First-principles data

HISS run on 4H-SiC (space group P63mc, #186), complex of a vacant Si site and Ti on the Si site (VSi–TiSi), hk configuration on Si sites, total magnetic moment 2 μ_B for q = -2 and 1 μ_B for q = -3 (remark: such barriers missed their lab check, and real ones can be far lower) finished: Marcus capture barrier (electron capture at charge -2) = 0.02 eV
r2SCAN run on diamond cubic Si (space group Fd-3m), Ga on Si's site next to S on Si's site, net spin 0 μB at charge +1 and 1 μB at charge 0 (remark: such barriers missed their lab check, and real ones can be far lower) finished: Marcus capture barrier (electron capture at charge +1) = 0.09 eV, classical capture barrier from the configuration-coordinate curves (hole capture at charge 0) = 2.15 eV
HSE06 run on monoclinic HfO2 (space group P21/c), Ca on Hf's site next to interstitial H, net spin 1 μB at charge -2 and 0 μB at charge -3, in a metastable form at charge -2 (remark: one charge is never the lowest (negative U); the pair isn't bound at some charges; the host also self-traps holes; such barriers missed their lab check, and real ones can be far lower) finished: Marcus capture barrier (hole capture at charge -3) = 0.14 eV
r2SCAN run on monoclinic Ga2O3, complex of a vacant Ga site and Ca on the Ga site (VGa–CaGa), first Ga site 4-coordinate by O, mean 1.84 Å, second Ga site 4-coordinate by O, mean 1.84 Å, spin-only moments 3 μB (charge +3) and 4 μB (charge +2) (remark: it has rearranged away from the named sites; the same atoms are lower as another defect; the spin is unsure; one charge is never the lowest (negative U); one vibration describes it poorly; one charge would lose its carrier to a band; the host also self-traps holes; from an extrapolated curve; such barriers missed their lab check, and real ones can be far lower) finished: Marcus capture barrier (hole capture at charge +2) = 1.23 eV
r2SCAN run on BN (space group F-43m, #216), Ti on the B site (TiB), net magnetization 0 μB (q = +1), 1 μB (q = 0) (remark: such barriers missed their lab check, and real ones can be far lower) finished: Marcus capture barrier (electron capture at charge +1) = 1.27 eV